Sr3NiO5 [P4/mmm] by r2SCAN → calculated density 5.38 g/cm3, energy above the lowest-energy combination of other phases 50 meV per atom, E_coh 5.05 eV per atom, N(E_F) 0.49 per eV per atom
BiSi2O4 [R-3m] by r2SCAN+rVV10 → calculated density 3.76 g/cm3, energy above the lowest-energy combination of other phases 142 meV per atom, E_coh 5.84 eV per atom, N(E_F) 0.03 per eV per atom
AuTaSe [P-3] by r2SCAN+rVV10 → calculated density 13.69 g/cm3, energy above the lowest-energy combination of other phases 206 meV per atom, E_coh 5.27 eV per atom, N(E_F) 0.42 per eV per atom
YFeScCrN4 [C2/m] by r2SCAN → calculated density 5.69 g/cm3, energy above the lowest-energy combination of other phases 52 meV per atom, E_coh 5.68 eV per atom
SiI3 [R-3] by r2SCAN → calculated density 3.75 g/cm3, energy above the lowest-energy combination of other phases -20 meV per atom, E_coh 2.53 eV per atom
NiHfO3 [R-3] by r2SCAN+U → calculated density 8.37 g/cm3
Ag3Mn(NO3)F6 [P1] by r2SCAN → calculated density 4.93 g/cm3, energy above the lowest-energy combination of other phases 9 meV per atom, E_coh 3.58 eV per atom
In5Se [P321], no spin by r2SCAN+rVV10 → calculated density 6.63 g/cm3, E_coh 2.83 eV per atom, N(E_F) 0.331 per eV per atom